Crystal; Space group; Case; Functional; Remark; Result; observed
Zr3GeO8; P-43m; -; GGA-PBEsol; doubtful; hole mass (harmonic mean over directions) 2.728 m_e; -
Ga3In2N5; R-3m; -; GGA-PBE; -; "elastic constant C33 401.2 GPa; elastic constant C44 100.7 GPa; Poisson's ratio (Hill average) 0.281; longitudinal speed of sound in a polycrystal 6.370 km/s; transverse speed of sound in a polycrystal 3.517 km/s; elastic Debye temperature 524.1 K"; -
CuInSn2; P-3m1; -; GGA-PBEsol; -; volume 23 Å³ per atom; -
Ba; Im-3m; -; PBE+SOC; -; "density of states within about 0.2 eV of the Fermi level 1.213 states/eV per atom; mean Fermi velocity 3.941 10⁵ m/s"; -
In3Al2N5; I-4m2; -; AM05; -; calculated smallest direct gap 0.591 eV; Al0.40In0.60N (alloy, P63mc): optical gap 2.3 eV (film, 298 K, apparent gap, high residual carrier concentration, optical transmittance)
ordered CuTa0.5Nb0.5O3; R32; -; GGA-PBE; -; mean electron mass 0.57 electron masses; -
Si2CGe; R3m; +3% biaxial strain in the (0001) plane; RPBE; -; density of states within about 0.2 eV of the Fermi level 0.058 states/eV per atom; -
GdAu4C4; P4_2/nnm; -; PBE+U; -; volume 19 Å³ per atom; -
VWN2; R-3m; on the lattice of ZrWN2; GGA-PBEsol; -; "density of states within about 0.2 eV of the Fermi level 0.928 states/eV per atom; mean Fermi velocity 3.147 10⁵ m/s; spin polarisation near the Fermi level 49.08 %"; -
ordered Ga0.5Sc0.25In0.25N; R3m; -; GGA-PBEsol; -; calculated band gap 1.2 eV; -
MgCo2O3; P3m1; -; MACE-MPA-0 (machine-learned potential); -; bulk modulus 140 GPa; -
PdCo2Ni; P2_1/m; +2% biaxial strain in the (100) plane; PET-OMat-S (machine-learned potential); -; "energy relative to the unstrained cell 9.836 meV/atom; mean in-plane stress, positive in tension 6.395 GPa"; -
YInGaN3; C2/m; -; HSE06@PBE; -; calculated smallest direct gap 1.854 eV; -
La2RuAlO6; I4/m; -0.5% biaxial strain in the (001) plane; GGA-PBEsol; -; "lattice constant a 5.390 Å; lattice constant c 7.846 Å; density 7.311 g/cm³; mean distance to the nearest neighbour 2.015 Å; shortest distance from Al to its first shell of neighbours 1.875 Å; longest distance from Al to its first shell of neighbours 1.901 Å"; -
In3As2Sb; I-4m2; -; PET-MAD-S 1.6 (machine-learned potential); -; volume 30 Å³ per atom; -
ScHf2TaO8; I-4; -; MACE-MPA-0 (machine-learned potential); -; energy of formation -3.5 eV per atom; -
SnHfO4; I41/a; -; HSE06@PBE; -; calculated smallest direct gap 4.840 eV; -
ordered Ti0.5Zr0.5SSe; -; two-dimensional crystal; r²SCAN; -; calculated band gap 0.2 eV; -
LaNi2Ge2; I4/mmm; +1% uniaxial strain along [001], other dimensions held; GGA-PBEsol; -; "mean distance to the nearest neighbour 2.539 Å; shortest distance from Ni to its first shell of neighbours 2.367 Å; longest distance from Ni to its first shell of neighbours 2.367 Å"; -
ZrTi3MoN5; R3m; -2.4% biaxial strain in the (0001) plane; GGA-PBEsol; -; "density of states within about 0.2 eV of the Fermi level 0.367 states/eV per atom; energy relative to the unstrained cell 18.58 meV/atom; mean in-plane stress, positive in tension -12.62 GPa"; -
HfVN2; P-6m2; -; rSCAN; -; "density of states within about 0.2 eV of the Fermi level 0.443 states/eV per atom; mean Fermi velocity 3.273 10⁵ m/s"; -
CSi2O6; C222; -; r²SCAN; -; mean electron mass 0.53 electron masses; -
TaNbW4; F-43m; -; LDA; -; density of states within about 0.2 eV of the Fermi level 1.044 states/eV per atom; -
ordered Mg0.5Cd0.5SnO3; R3; -; PBEsol+D3; -; mean electron mass 0.22 electron masses; -